DFT results

- LaMn2Ge2N in Cmmm: PBEsol density of states within about 0.4 eV of the Fermi energy 0.678 states/eV per atom, shear modulus (VRH average) 85.49 GPa, Young's modulus (Voigt–Reuss–Hill average) 207.9 GPa, largest on-site spin moment 2.064 μ_B, Poisson's ratio (Voigt–Reuss–Hill average) 0.216, aggregate compressional wave velocity VP 5.539 km s⁻¹